First-principles data

Within r²SCAN, LiRuGe in P3̄m1, no. 164 is found to have a cell volume per atom of 13.3 Å3/atom.